Computed values

cubic YPd2Ga (Fm-3m) was studied in r²SCAN, where its volume equals 18 Å³ per atom.
Experimentally, unstrained PbCl2 (Pnma) has a refractive index of 2.199 (298 K). monoclinic PbCl2 (P2_1/m) (+1.5% isotropic strain within the (100) plane) was studied in HSE06+BSE, where its binding energy of the lowest direct exciton equals 0.602 eV and its refractive index at 589 nm with excitons equals 2.366.
orthorhombic V3C2N (Immm) was studied in GFN1-xTB (tight binding), where its lowest optical phonon at the zone centre (negative if imaginary) equals 164.3 cm⁻¹.
Within TASK, Pb2Zn4S5Se (R3m) is found to have a hole mass (harmonic mean over directions) of 0.545 m_e.